| formula | space group | system | theory | remark | result |
|---|---|---|---|---|---|
| rearranged form of amorphous Si3N4 with NH2 and NH | - | one impact of a neutral 15 eV Ar atom, incident along the normal, on a line that passes 1.12 Å from N 4.2 Å below the top and 0.41 Å from Si 5.2 Å below the top, slab at 0 K, depths below the host's highest atom, negative above it | r2SCAN molecular dynamics | the total energy wasn't well conserved; one trajectory, not a mean; a learned potential made the glass | kinetic energy (KE) of the bombarding particle after 47.8 fs 9.44 eV; kinetic energy (KE) of the bombarding particle after 50.8 fs 7.75 eV; kinetic energy (KE) of the bombarding particle after 95.8 fs 2.51 eV; kinetic energy (KE) of the bombarding particle after 157.3 fs 1.80 eV; kinetic energy (KE) of the bombarding particle after 194.8 fs 2.56 eV; kinetic energy (KE) of the bombarding particle after 245.8 fs 2.88 eV |
| amorphous InGaZnO4 of low density (5.53 g/cm³) | - | O atom (bonded to 2 In and 2 Zn at 2.04 to 2.10 Å), defect-free, quenched sample 3 | HSE06 on r2SCAN geometries | such values missed their lab check; a learned potential made the glass | ¹⁷O NMR quadrupolar coupling parameter C_Q 4.70 MHz |
| monoclinic HfO2 | P21/c | interstitial O next to interstitial O, charge -1, spin 1/2, about C1 symmetry, nucleus: O with 3 Hf at 2.04 to 2.11 Å, 2.52 Å from the atom with the most spin | HSE | this charge is never the stable one | net p-electron spin within the atom's projector augmented-wave sphere 0.024 electrons |
| hydrogen-passivated Ge(100)-2×1 surface with one hydrogen atom on each dimer atom | - | etch step (*Ge)GeF3 + HF(g) + HF(g) → *GeH + GeF4(g) + HF(g) (HF breaking the last Ge-Ge back bond, with a second HF as the proton's relay; once the site has reacted with 2 HF), supercell cross-section 1.28 nm² | RPBE//r2SCAN+rVV10 | not checked against measurements | coadsorption energy E$_{coads}$ of both reactant molecules (negative = bound) -0.21 eV; rxn energy (sep. reactants → sep. products, best site found) -0.04 eV |
| Al$_3$Sc | Pm$\bar{3}$m | $\mathrm{Co_{Al}}$ | RPBE | not checked against measurements; it's magnetic in only some functionals | formation energy above that of the most favorable Co site, at the Al-rich extreme where the formation energy of a native defect falls to zero 0.44 eV; formation energy above that of the most favorable Co site, at the Sc-rich extreme where the formation energy of a native defect falls to zero 0.00 eV; formation energy relative to the most stable Co site, at the midpoint of the chemical potential range 0.00 eV |
| Si vacancy on Rh-terminated Pnma Rh2Si(100) | - | unreconstructed, termination with the lowest surface energy | r²SCAN | this method missed its lab check on pure metals' adatoms | E$_{m∥}$, migration barrier in the [010] direction 1.61 eV; activation energy for diffusion along [010] (formation + migration), stoichiometric crystal at 300 °C 2.22 eV; migration barrier across [010] 2.22 eV; ΔE$_f$ + ΔE$_m$ for diffusive transport perpendicular to [010], stoichiometric crystal at 300 °C 2.84 eV |
| asymmetric 12.7° tilt grain boundary about [110], (-6 6 7)/(-7 7 5) in bcc Mo | - | - | r²SCAN | - | largest interstitial void radius (void center to nearest nucleus) 2.09 Å |
| TiAlN$_2$ | I4$_1$/amd | $\mathrm{W_{Al}}$, atomically ordered alloy | r²SCAN | not checked against measurements | W impurity formation energy, referenced to bulk W and bulk Al 1.74 eV |
| gaseous bis(1-dimethylamino-2-methyl-2-propoxo)germanium (Ge(dmamp)2) | - | C atom (bonded to 3 H and N; the higher in binding energy of 2 such; one of 2 alike), free molecule | PBEsol ΔSCF on r2SCAN+rVV10 geometries | - | C 1s BE (vs. E$_{vac}$, one-point calibration to experiment) 291.10 eV; C 1s CLS relative to C coordinated to 4 H in an isolated CH$_4$ molecule 0.26 eV |
| O-terminated TiN(111) (1 ML of O on the sites of the next N layer, with H on one third of the O atoms) | - | Al atom (bonded to 2 C and Cl, and to O of the surface) of intact adsorbed AlMe2Cl, surface coverage 1.08 nm⁻² | PBEsol ΔSCF on r2SCAN+rVV10 geometries | its lab check passed, but had no case like this; an idealized termination; its calibration, in a metal, may not carry over | binding energy of the Al 2p3/2 photoemission line (zero at the Fermi level, calibrated using one measured line) 73.43 eV |
| Ta | Im-3m | free-standing 1.16 nm thick (100) film, 7 atomic layers | PBEsol on rescaled r2SCAN geometries | - | electronic density of states at the Fermi energy, N(E$_F$) 1.07 states/(eV atom) |
| baddeleyite (ZrO$_2$) | - | $\mathrm{Sb_{Zr}}$ | r2SCAN with HSE06 band edges | this method missed its lab check on levels | zero-phonon line for hole capture in charge state -1 2.92 eV; Franck–Condon relaxation energy on hole trapping by the -1 charge state 0.94 eV; average phonon energy for hole capture in charge state -1 65 meV; Huang–Rhys factor (lower bound) for hole capture in the -1 charge state 14.5; classical barrier ΔE$_b$ for non-radiative hole capture in the -1 charge state 1.06 eV; spectral width of the emission at T = 300 K (h⁺ capture, initial q = -1) 0.63 eV |